Computed values

MACE-MPA-0 (machine-learned potential) gives ZrSn2Ge3Se12 (No. 1) a V/N of 30.5 Å³ per atom.

rVV10 gives PdCrP (No. 189) (spins parallel) an electronic density of states near the Fermi level (within about 0.2 eV) of 0.310 states/eV per atom, a spin polarization near the Fermi level of 60.78 % and a maximum atom-resolved spin moment of 2.946 Bohr magnetons.